Calculated properties

formula	symmetry	system	method	remark	surface energy [J/m2]
La3CSb	P4/mbm	(102) surface	r²SCAN	perhaps lowered by a distortion	0.72
Hf3Sn2O8	Pc	(211) surface	r²SCAN	-	0.84
CuAl3	P4/mmm	(101) surface	r²SCAN	-	1.10
Mg3Sc2GeS4	C2/m	(010) surface	r²SCAN	-	0.58
Tl3ScIn2Se6	P-3m1	(10-13) surface	r2SCAN+rVV10	-	0.43
TaW2Mo	Fm-3m	(111) surface	r²SCAN	-	3.65
CaTb2Al2GeTe8	P21/m	(100) surface	r2SCAN+rVV10	-	0.37
SmRh2Ge2	I4/mmm	(105) surface	r²SCAN	-	1.37
ordered Mg0.5Cd0.5S	R32	(10-10) surface	r²SCAN	-	0.36
Pd8Cu7In3	Cmmm	(221) surface	r2SCAN+rVV10	-	1.78
Sc3TaFe8	P-4m2	(112) surface	r²SCAN	-	2.38
Cs5RbPtTe2	Amm2	(001) surface	r2SCAN+rVV10	-	0.29
NbPtAl	Cmcm	(021) surface	r²SCAN	-	2.27
TaW4GeB2	I4/mcm	(112) surface	r²SCAN	-	2.71
Be3ReO3N2H	Pm	(001) surface	r2SCAN+rVV10	-	0.73
Pd4Al3Ge	R3	(01-12) surface	r²SCAN	-	1.50
CsSnCl3	Pnma	(001) surface	r2SCAN+rVV10	-	0.14
CuInSnS4 thiospinel	Imma	(011) surface	r²SCAN	may be polar	0.57
SnTe	P63/mmc	(0001) surface	r2SCAN+rVV10	-	0.39
AlMo3Si2ON8H3	Cm	(111) surface	r2SCAN+D4	may be polar	2.85
MgWSiO6	P312	(11-22) surface	r²SCAN	-	0.88
Ti5Fe2Ru8Sn2Si3	R-3m	(11-20) surface	r2SCAN+rVV10	-	2.66
Zr4W3Re5	R-3m	(01-12) surface	r²SCAN	-	3.05
Li7GaNb2O10	P-1	(01-1) surface	r²SCAN	-	0.81